DFT results

Task: estimate the ωB97M-V//ωB97X-D3(BJ) result for an intermediate of the gas-phase ligand exchange Al(CH3CH(CH3)O)(CH3)2 + AlCl3 → Al(CH3CH(CH3)O)(CH3)Cl + Al(CH3)Cl2 (singlet, with both the reactant and the product bonds) (remark: not checked against measurements).
Answer: enthalpy at 298 K relative to the separated reactants -115.6 kJ/mol